amorphous Ta62Zn38 oxide by r2SCAN+rVV10 (remark: a learned potential made the glass) → mass per unit volume 7.444 g cm⁻³, Young modulus 92.3 GPa, average cation coordination number 5.31, average bond length 1.982 Å, formation energy per atom (E<sub>form</sub>) -2.66 eV atom⁻¹